compound  space group  functional  result
Pt$_{8}$Pd$_{2}$Ru  C2/m, no. 12  r2SCAN meta-GGA  absolute value of the nuclear quadrupole coupling constant of palladium 10.9 MHz; highest Pd NQR frequency 2.89 MHz
Rh$_{3}$LaSb  Cmcm, no. 63  r2SCAN meta-GGA  absolute value of the nuclear quadrupole coupling constant of antimony 249 MHz; highest Sb NQR frequency 74.0 MHz
Ru$_{3}$Nb$_{2}$Zr  Cmmm, no. 65  r2SCAN meta-GGA  absolute value of the nuclear quadrupole coupling constant of niobium 2.53 MHz; highest Nb NQR frequency 0.411 MHz
SnFeSbO$_{6}$  P4$_{2}$nm, no. 102  r2SCAN+U  absolute value of the nuclear quadrupole coupling constant of antimony 61.1 MHz; highest Sb NQR frequency 17.7 MHz